compound  space group  functional  result
TaAgTl$_{2}$S$_{4}$  P2$_{1}$/c, #14  r2SCAN+rVV10  electrons per atom (filled shells, S 3p) 4.6; band centre from the valence band top (filled shells, S 3p) -2.31 eV
GaMg$_{4}$Sc$_{5}$  P4/mmm, #123  r²SCAN  electrons per atom (filled shells, Sc 3d) 2.0; band centre from the Fermi level (filled shells, Sc 3d) -1.03 eV; electrons per atom (filled shells, Ga 4s) 1.3; band centre from the Fermi level (filled shells, Ga 4s) -6.42 eV; electrons per atom (filled shells, Ga 4p) 2.7; band centre from the Fermi level (filled shells, Ga 4p) -2.23 eV